Simulation summary

Formula; Case; Theory; Remark; Result
Si-terminated PtSi(011) surface with one Si atom at 3.1 Å depth replaced by N; N relaxes to an off-site position, axes chosen so that b < a < c; r²SCAN+rVV10 on rescaled rev-vdW-DF2 geometries; "the same calculation in rev-vdW-DF2 missed its lab check on pure metals; a host atom moved far off its site; metastable, as the impurity lies lower away from the site"; substitution energy (N taken from gaseous NH3 minus 3/2 H2, Si returned to solid Si) 3.49 eV
Si-terminated ZrSi₂(021) surface with one Si atom at 0.4 Å depth replaced by O; axes c < a < b, O relaxes off the site; r²SCAN+rVV10 on rescaled rev-vdW-DF2 geometries; the same calculation in rev-vdW-DF2 missed its lab check on pure metals; "substitution energy (O taken from gaseous H2O minus H2, Si returned to solid Si) -0.95 eV; segregation energy (from the like site 5.3 Å deep, negative if this site is favored) -2.84 eV"
NiSi(010) slab with one P atom substituted at the Ni site 5.0 Å below its Ni/Si-terminated surface; shortest axis b, longest axis c; r²SCAN+rVV10 on rescaled rev-vdW-DF2 geometries; the same calculation in rev-vdW-DF2 missed its lab check on pure metals; substitution energy (P taken from gaseous PH3 minus 3/2 H2, Ni returned to ferromagnetic solid Ni) 3.02 eV
Cu_Sc in Al₃Sc(111) (Al/Sc-terminated, site depth 2.6 Å); -; BEEF-vdW on rescaled rev-vdW-DF2 geometries; the same calculation in rev-vdW-DF2 missed its lab check on pure metals; "substitution energy (Cu taken from solid Cu, Sc returned to solid Sc) 1.99 eV; segregation energy (from the like site 4.9 Å deep, negative if this site is favored) -0.49 eV"